[r2SCAN with spin-orbit coupling, ΔSCF scaled to measurement] Br4Cl2GaLa (P2), ion: Sb3+: energy of Sb³⁺'s A band in absorption = 3.16 eV